DFT results

According to PBEsol on rescaled r2SCAN geometries, a free-standing 1.12 nm thick (101) film of CuAl2 (space group I4/mcm) (18 atomic layers, both faces Al-terminated and cut 0.34 Å above the next Cu layer, with 4.3 F atoms/nm² adsorbed in an ordered layer on the top face, 300 K, current along [1-1-1]) (remark: not checked against measurements; for the clean film: partly reconstructed from the ideal cut) has a ratio to the clean film's ballistic conductance (along the same crystal direction) of 0.845. According to r2SCAN, a freestanding 0.71 nm (111) film of Al3Sc (space group Pm-3m, cubic) (thickness: 3 atomic layers, top-side adsorbate: ordered H at 3.5 atoms/nm², temperature: 300 K, transport direction: [1-21]) (remark: not checked against measurements; for the clean film: very sensitive to the Fermi level) has a ratio to the clean film's ballistic conductance (along the same crystal direction) of 1.32.